According to MACE-MPA-0 (machine-learned potential), ZnHf4C2P [P-6m2, No. 187] (remark: without LO-TO splitting) has a highest zone-center phonon of 421 cm⁻¹. At the r²SCAN level, RhLiRb2Br6 [P-3m1, No. 164] shows a formation energy of -1.52 eV per atom. According to MACE-MPA-0 (machine-learned potential), KCsSbH [P3m1, No. 156] has a volume of 37.8 Å³ per atom. According to AM05, Cd3MgO4 [P-43m, No. 215] has a computed smallest direct gap of 0.477 eV. At the PET-OMat-S+D3(BJ) (machine-learned potential) level, MgK2H4 [I4/mmm, No. 139] (remark: without LO-TO splitting) shows a highest zone-center phonon of 1227 cm⁻¹. At the r²SCAN level, LiTi [P4/nmm, No. 129] shows a lowest optical phonon at the zone centre (negative if imaginary) of 133.9 cm⁻¹. At the HSE level, In2AuSrGe [I4mm, No. 107] (uniaxial [110] strain of +1%, laterally clamped) shows a computed band gap of 0.00 eV. According to LDA, Al4PN2Sb [Pm, No. 6] has a formation energy of -0.81 eV per atom. At the HISS level, Bi2SmO4Br [P4/mmm, No. 123] shows a magnetic moment of 0.62 μB per atom. According to GGA-PBEsol, Ga2AgAu2Sc [P-3m1, No. 164] (remark: without LO-TO splitting) has a highest zone-center phonon of 210 cm⁻¹. According to GGA-PBEsol, PbHgCa2 [Fm-3m, No. 225] (lattice fixed to that of Ca2HgGe) has a density of states within about 0.2 eV of the Fermi level of 0.244 states/eV per atom and a mean Fermi velocity of 5.206 10⁵ m/s. According to HSE, Co3Al2Ge2 [Immm] (+1% biaxial strain in the (100) plane, other dimensions held) has a density of states within about 0.2 eV of the Fermi level of 0.260 states/eV per atom, an energy relative to the unstrained cell of 2.819 meV/atom and a mean in-plane stress, positive in tension of 3.700 GPa. According to HSE, SrBaGeTe5 [P1, No. 1] (remark: doubtful: it includes the strain energy of another functional's geometry) has an energy of mixing from Ba2GeTe5 and Sr2GeTe5 in the Cm structure of 3.863 meV/atom. According to rSCAN, CsPbIrH6 [P3m1] has an electron effective mass of 0.95 electron masses. At the LDA level, CoFeWSi [F-43m, No. 216] shows a magnetic moment of 0.55 μB per atom. According to r²SCAN, FeCrV4 [P4/mmm, No. 123] (+1% (001) biaxial strain) has a volume of 12.4 Å³ per atom. At the SCAN+rVV10 level, SrBaAg2Sb2 [P-4m2, No. 115] shows a hole mass (harmonic mean over directions) of 0.241 m_e. According to GGA-PBEsol, TaWTiC3 [Imm2, No. 44] has a longitudinal speed of sound in a polycrystal of 7.275 km/s, a transverse speed of sound in a polycrystal of 4.329 km/s and an elastic Debye temperature of 655.3 K. According to GGA-PBEsol, Ba2CaB2Se4S2 [P-1] has a volume of 25.3 Å³ per atom. At the r²SCANh level, Sr4ZnS5 [I4/mmm] shows a volume of 25.6 Å³ per atom. At the PET-OMAD-S (machine-learned potential) level, NbAg3SeTe3 [R3m, No. 160] shows a shear modulus (Hill average) of 11.01 GPa, a Young's modulus (Hill average) of 28.47 GPa, an elastic constant C11 of 34.46 GPa, an elastic constant C12 of 13.72 GPa, an elastic constant C13 of 18.30 GPa and an elastic constant C33 of 38.83 GPa. According to PBEsol+DMFT, AuCo2Hf [P4/mmm, No. 123] has a largest lasting moment of a d shell in the paramagnet of 0.373 μB, a largest instantaneous moment of a d shell of 1.444 μB and a mass enhancement of the quasiparticles of 1.728. At the r²SCAN level, infinite-layer CuCaO2 (+1% strain applied along the [100] axis) shows a lattice constant c of 3.161 Å, a density of 4.822 g/cm³, a mean distance to the nearest neighbour of 2.057 Å, a shortest distance from Ca to its first shell of neighbours of 2.477 Å, a longest distance from Ca to its first shell of neighbours of 2.499 Å and a mean transverse strain of -0.274 %. When unstrained CuCaO2 (tetragonal, P4/mmm) is measured, a = 3.85, c = 3.16 Å. At the r²SCAN level, La2YRh3C6 [C2] shows a formation energy of -0.48 eV per atom.